Computed values

Compound  Case  Method  Remark  Result
aqueous cleavage of the B-N bond of B(OH)2-NHB(NH2)2 (a cluster model of boron nitride) by water (helped by H3PO4)  3 extra explicit H2O, [etchant] = 1 M, associative pathway  PBE0-D3(BJ)/SMD//B3LYP-D4  this method missed its lab check; in ωB97M-V/SMD it lies below a neighboring minimum, so is no barrier from that side  Gibbs free energy of the second transition state (H transfer) relative to the separated reactants at 25 °C 12.7 kJ/mol
amorphous In-Ga oxide (In:Ga = 1:2)  O atom (bonded to 3 Ga at 1.83 to 2.06 Å), defect-free, quenched sample 1  r2SCAN with semicore states  such values missed their lab check; a learned potential made the glass  ¹⁷O quadrupole coupling constant (C_Q) 4.37 MHz
Mo(PhMe)2 adsorbed on Mo(110)  -  r2SCAN+rVV10//rev-vdW-DF2  the same calculation in rev-vdW-DF2 missed its lab check on binding energies  ΔG_ads (harmonic approximation, 200 °C, 10 Pa) -1.10 eV; ΔG_ads (harmonic approximation, 300 °C, 10 Pa) -0.83 eV; ΔG_ads (harmonic approximation, 400 °C, 10 Pa) -0.56 eV
substitutional Cl on the S site in freestanding GaS monolayer  -  HSE06  a lower bound, as the guest's own compounds aren't counted; not checked against measurements  neutral dopant formation energy in Ga-rich conditions with Cl2(g) as the Cl reference -0.15 eV; neutral dopant formation energy in S-rich conditions with Cl2(g) as the Cl reference 1.40 eV